[PBE] 4H-carborundum (P6_3mc), biaxial ε∥ = +2.4%, (0001) plane: strain normal to the (0001) plane = -0.427 %
[PBE] trigonal HgZnTe2 (P3m1), biaxial ε∥ = -0.75%, (0001) plane: strain normal to the (0001) plane = 0.450 %
[r2SCAN] trigonal Ga3N2P (P3m1), biaxial ε∥ = -1.2%, (0001) plane: strain normal to the (0001) plane = 0.539 %
[PBE+D3(BJ)] GaBNP (P-6m2), -2.4% biaxial strain in the (0001) plane: strain normal to the (0001) plane = -0.057 %
[PBEsol] rhombohedral CrTiCN (R3m), biaxial ε∥ = -1%, (0001) plane: strain normal to the (0001) plane = 0.601 %
[PBE] Sc2InGa2N5 (R-3m), +2.25% biaxial strain in the (0001) plane: strain normal to the (0001) plane = -0.954 %
[PBE+D3(BJ)] trigonal ZrSnSSe3 (P3m1), biaxial ε∥ = +2%, (0001) plane: strain normal to the (0001) plane = -1.253 %
[PBEsol] trigonal SnSi3C4 (P3m1), biaxial ε∥ = +3%, (0001) plane: strain normal to the (0001) plane = -0.750 %
[r2SCAN] rhombohedral Sc4Al3N7 (R-3m), biaxial ε∥ = +2%, (0001) plane: strain normal to the (0001) plane = -0.677 %
[PBEsol] Cs2TiF6 (P-3m1), -1.5% biaxial strain in the (0001) plane: strain normal to the (0001) plane = 1.621 %
[LDA] hexagonal Au2AgSn (P-6m2), biaxial ε∥ = +2%, (0001) plane: strain normal to the (0001) plane = -2.733 %
[rev-vdW-DF2] trigonal PtGeSb2Te5 (P3m1), biaxial ε∥ = +0.75%, (0001) plane: strain normal to the (0001) plane = -1.044 %